Simulation summary

trigonal Ga₂CaH₂ in P3̄m1 was studied in DFT-r2SCAN, where its magnetization M equals 0.00 Bohr magnetons per atom. Within DFT-HSE06, Fr2NaYF6 in Fm-3m is found to have a magnetization M of 0.00 Bohr magnetons per atom.